Ge3Sn in P-4m2 | rSCAN | density of electronic states g(E) within roughly 0.2 eV on either side of the Fermi level 0.030 states/eV per atom
intermetallic Ag4CuAl5 in P-6m2, 4.5 GPa | DFT-r2SCAN | density of electronic states g(E) within roughly 0.2 eV on either side of the Fermi level 0.223 states/eV per atom